Simulation summary

At the OFR2 level, orthorhombic IrSiGe in Pmn2₁, #31 shows a density of states within about 0.2 eV of the Fermi level of 0.341 states/eV per atom.
According to BLYP, tetragonal BaSr₂Mg in P4/mmm, #123 (on the lattice of BaSr2Zn) has a density of states within about 0.2 eV of the Fermi level of 1.317 states/eV per atom and a mean Fermi velocity of 2.642 10⁵ m/s.
According to LAK, cubic PtIn₄ in Pm3̄m, #221 (on the lattice of CoIn4) has a density of states within about 0.2 eV of the Fermi level of 0.423 states/eV per atom.
According to DFT-PBEsol, monoclinic Sr₂N₂Cl in C2/c, #15 (-3% biaxial strain in the (001) plane) has a density of states within about 0.2 eV of the Fermi level of 0.447 states/eV per atom, an energy relative to the unstrained cell of 10.94 meV/atom and a mean in-plane stress, positive in tension of -3.212 GPa.
According to DFT-PBEsol, monoclinic ordered Ta₀.₅Nb₀.₅Mo in Pm, #6 has a density of states within about 0.2 eV of the Fermi level of 0.638 states/eV per atom, a mean Fermi velocity of 6.226 10⁵ m/s, a shear modulus (Hill average) of 84.79 GPa, a Young's modulus (Hill average) of 227.2 GPa, a Drude plasma energy (mean over directions) of 7.616 eV and a resistivity times mean free path, ρλ (mean over directions) of 7.032 10⁻¹⁶ Ω m².
At the DFT-HSE06 level, trigonal In₃NAs₂ in P3m1, #156 (-3% uniaxial strain along [0001]) shows a density of states within about 0.2 eV of the Fermi level of 0.066 states/eV per atom.
According to DFT-HSE06, trigonal Pd₃AuSn₂ in P3̄m1, #164 has a density of states within about 0.2 eV of the Fermi level of 0.256 states/eV per atom.
According to r2SCAN+rVV10, cubic TiCu₇ in Fm3̄m, #225 has a density of states within about 0.2 eV of the Fermi level of 0.666 states/eV per atom, a spin polarisation near the Fermi level of 57.57 % and a largest spin moment on one atom of 0.710 μB.
At the DFT (LDA) level, trigonal Ti₂TaS₅Se in P3m1, #156 shows a density of states within about 0.2 eV of the Fermi level of 0.351 states/eV per atom.
At the DFT-HSE06 level, NbHf2SiC4 in P3m1 shows a density of states within about 0.2 eV of the Fermi level of 0.382 states/eV per atom.
At the DFT-PBEsol level, cubic ScNiSn in F4̄3m, #216 shows a density of states within about 0.2 eV of the Fermi level of 1.060 states/eV per atom, a mean Fermi velocity of 2.849 10⁵ m/s, a shear modulus (Hill average) of 44.94 GPa, a Young's modulus (Hill average) of 118.0 GPa, an elastic constant C11 of 188.2 GPa and an elastic constant C12 of 64.11 GPa.
According to HSEsol, tetragonal Nb₂S in P4/nmm, #129 (+1% uniaxial strain along [110]) has a density of states within about 0.2 eV of the Fermi level of 0.471 states/eV per atom.